Computed values

Task: estimate the r2SCAN+U result for NiGa2TeO6 (C2/c) (at 600 K).
Answer: lattice thermal conductivity within one 100 nm grain (a) 2.5 W/(m K), lattice thermal conductivity within one 100 nm grain (b) 2.4 W/(m K) and lattice thermal conductivity within one 100 nm grain (c) 4.0 W/(m K)